[r²SCAN+rVV10] K6OTe2 (Fm-3m): shear modulus = 10 GPa, Young's modulus = 24 GPa
[DFT-r2SCAN] LiLa4AuO8 (Cmmm): magnetic moment = 0.00 μB/atom
[DFT-r2SCAN] Sr2Mg(AsO4)2 (P21/c): density = 4.23 g/cm³, energy above competing phases = 13 meV/atom, cohesive energy = 5.01 eV/atom
[r²SCAN+rVV10] Ti2SnO6 (P-31m): volume = 10.7 Å³/atom
[DFT-r2SCAN] NaMnGe (P4/nmm): volume = 21.7 Å³/atom
[r²SCAN+rVV10] Cu2InAlSe2S2 (010) surface (P1): surface energy = 0.61 J/m2
[PBE0] Lu4Al2O9 (P21/c): calculated least direct gap = 6.49 eV, calculated band gap with spin-orbit coupling = 6.45 eV, density = 7.64 g/cm³, energy above competing phases = 31 meV/atom
[r²SCAN+rVV10] KSrVO4 (101) surface (Pnma): ionization potential = 5.32 eV
[the study of a defect (r²SCAN, against HSE06's band edges)] BeCN2 (I-4m2), point defect Be_i: defect's formation energy in mid-gap, under the growth that favours it = 2.00 eV, interstitial's formation energy in mid-gap, from its element = 0.03 eV
[OFR2] CrPt2 (I4/mmm): largest atomic moment = 2.35 μB, magnetisation = 0.00 T, size of the spin polarisation at Fermi level = 0.00 %, lead of parallel spins over the best other order = -382 meV per magnetic atom
[DFT-r2SCAN] Ag2HgSnTeSe3 (P1): bulk modulus = 43 GPa
[DFT-r2SCAN] Mg6PdIn3 (P4/mmm): volume = 21.2 Å³/atom
[DFT-r2SCAN] MoMnAs2 (Pmn21): formation energy = -0.34 eV/atom
[DFT-r2SCAN] V10Ge3Si3 (Fmm2): elongation of the equilibrium shape = 1.06, flatness of the equilibrium shape = 1.123, share of the equilibrium shape on its main form of face = 28 %, mean surface energy of the equilibrium shape = 2.12 J/m², formation energy of a 5 nm particle = -0.281 eV per atom, sphericity of the equilibrium shape = 0.97
[DFT-r2SCAN] TaGe2 (11-21) surface (P6222) (remark: on (11−21), with the saddle 0.13 eV below the gas): barrier to splitting gaseous H2 in r2SCAN = 0 eV
[r²SCAN+rVV10] Mg4Te3Se (I-42m): density = 3.70 g/cm³, energy above competing phases = 15 meV/atom, cohesive energy = 3.31 eV/atom
[DFT-HSE06] Cu3GaSe4 (I-42m): calculated band gap = 0.00 eV
[r²SCAN+rVV10] Ga7BSe20 (20-1) surface (Cm): surface energy = 0.16 J/m2
[DFT-r2SCAN] Cu2SiTe3 (Cc): electronic permittivity by r2SCAN = 14.43
[DFT-r2SCAN] NdCoAl4 (Pmma): bulk modulus = 98 GPa
[DFT-r2SCAN] FeAl4 (Im-3m): magnetic moment = 0.38 μB/atom
[r²SCAN+U] NiMnIn2O6 (P21/c): formation energy = -1.75 eV/atom
[DFT-HSE06] BaYCuTe3 (Cmcm): magnetic moment = 0.00 μB/atom
[DFT-r2SCAN] MgRu2O6 (110) surface (P42/mnm): work function = 6.61 eV
[DFT-r2SCAN] Al4GeO8 (C2/m): calculated band gap = 4.80 eV
[RPBE] Sc4AsTe3 (10-10) surface (P63/mmc): adsorption energy of whole NH3 in RPBE = -0.79 eV
[DFT-r2SCAN] V6MnGe (Pm-3): density = 6.87 g/cm³, energy above competing phases = 28 meV/atom, cohesive energy = 4.62 eV/atom, states at Fermi level = 0.76 per eV per atom
[DFT-r2SCAN] K3AlSe3 (P21/c): volume = 31.2 Å³/atom
[r²SCAN+rVV10] Ba2F5 (110) surface (Ibam): surface energy = 0.55 J/m2
[DFT-r2SCAN] Mg4Ga8TiSn3N16 (101) surface (I-4m2) (remark: may be polar): surface energy = 2.23 J/m2
[DFT-HSE06] K3Ag(ClO4)4 (Pm), no spin: calculated least direct gap = 5.81 eV, density = 2.79 g/cm³
[DFT-r2SCAN] Zr3S (110) surface (P42/n): surface energy = 1.55 J/m2